Computed values

r2SCAN meta-GGA run on Ta4FeP (P4/mcc, #124), W atom occupying a Ta lattice site, 1 in 16 finished: lattice constant a = 6.063 Å, lattice parameter c = 5.054 Å, average bond length at the dopant site (15 nearest neighbors) = 2.972 Å, relative variation of the volume per atom = -0.715 %
r2SCAN meta-GGA run on Cu2B2S3Se (C2), As substituting for S (site 2 of 2), 1 in 12 finished: lattice constant a = 10.48 Å, lattice parameter b = 5.035 Å, lattice parameter c = 5.141 Å, average bond length at the dopant site (2 nearest neighbors) = 2.053 Å, relative variation of the volume per atom = 1.224 %
r2SCAN meta-GGA run on TiTaC2 (P-3m1, #164) finished: lattice constant a = 3.120 Å, lattice parameter c = 15.23 Å, D_calc = 9.812 g/cm3, mean nearest-neighbour distance = 2.197 Å, minimum nearest-neighbour distance = 2.171 Å
r2SCAN meta-GGA run on NiCu2Sn4 (R-3m, #166), Co atom occupying a Cu lattice site, 1 in 8 finished: lattice constant a = 4.192 Å, lattice parameter c = 26.47 Å, average bond length at the dopant site (8 nearest neighbors) = 2.640 Å, relative variation of the volume per atom = -1.243 %
r2SCAN meta-GGA run on NiAgCu2 (P4/mmm, #123) finished: lattice constant a = 2.756 Å, lattice parameter c = 6.644 Å
r2SCAN meta-GGA run on LaAg3Al2 (P6/mmm, #191), In atom occupying an Al lattice site, 1 in 12 finished: lattice constant a = 5.754 Å, lattice parameter c = 4.283 Å, average bond length at the dopant site (6 nearest neighbors) = 2.798 Å, relative variation of the volume per atom = 1.120 %
r2SCAN meta-GGA run on AgInSbS4 (Imma, #74), Br atom occupying a S lattice site (next to 1 Ag, 1 In and 2 Sb), 1 in 16 finished: lattice constant a = 7.718 Å, lattice parameter b = 7.693 Å, lattice parameter c = 11.18 Å, average bond length at the dopant site (4 nearest neighbors) = 2.961 Å, relative variation of the volume per atom = 2.160 %
r2SCAN meta-GGA run on NbCuAl (I4mm) finished: lattice constant a = 2.885 Å, lattice parameter c = 10.59 Å, D_calc = 6.911 g/cm3, mean nearest-neighbour distance = 2.592 Å, minimum nearest-neighbour distance = 2.506 Å
DFT (PBEsol) run on MnNiSe3 (R-3, #148) finished: lattice constant a = 6.152 Å, lattice parameter c = 15.76 Å, D_calc = 6.761 g/cm3, mean nearest-neighbour distance = 2.391 Å, minimum nearest-neighbour distance = 2.382 Å
r2SCAN meta-GGA run on SrAu2In (R-3m, #166), Cd atom occupying an In lattice site, 1 in 8 finished: lattice constant a = 4.760 Å, lattice parameter c = 15.48 Å, average bond length at the dopant site (6 nearest neighbors) = 2.826 Å, relative variation of the volume per atom = -0.266 %
r2SCAN meta-GGA run on Bi2Ge2O7 (C2/m, #12), H atom occupying an O lattice site (site 2 of 3), 1 in 21 finished: lattice constant a = 7.333 Å, lattice parameter b = 8.892 Å, lattice parameter c = 5.055 Å, avg. dopant–NN distance = 1.563 Å, relative variation of the volume per atom = 0.439 %
r2SCAN+D3(BJ) run on ZrPt2S3Se3 (P3m1, #156) finished: lattice constant a = 7.316 Å, lattice parameter c = 16.59 Å
r2SCAN meta-GGA run on CsRbLa2O4 (P-6m2), Sr substituting for La, 1 in 8 finished: lattice constant a = 3.750 Å, lattice parameter c = 13.42 Å, average bond length at the dopant site (6 nearest neighbors) = 2.561 Å, relative variation of the volume per atom = -0.090 %
r2SCAN meta-GGA run on CrAl3 (I4/mmm, #139), Mn atom occupying a Cr lattice site, 1 in 8 finished: lattice constant a = 3.820 Å, lattice parameter c = 8.023 Å, average bond length at the dopant site (12 nearest neighbors) = 2.749 Å, relative variation of the volume per atom = -0.360 %
DFT (PBEsol) run on Co11Pd3 (P3m1, #156), Zn atom occupying a Co lattice site (site 9 of 11), 9.09% Zn finished: lattice constant a = 2.565 Å, lattice parameter c = 28.55 Å, average bond length at the dopant site (12 nearest neighbors) = 2.586 Å, relative variation of the volume per atom = 1.472 %
r2SCAN+D3(BJ) run on Hg2TeBr3 (P21/c, #14), In atom occupying a Hg lattice site (4-fold site), 6.25% In finished: lattice constant a = 7.549 Å, lattice parameter b = 10.14 Å, lattice parameter c = 11.56 Å, average bond length at the dopant site (4 nearest neighbors) = 2.885 Å, relative variation of the volume per atom = 0.362 %